DFT results

- Ni3Co3Mg2C2 (P-4m2): PET-OMat-S (machine-learned potential) elastic tensor component C44 60.04 GPa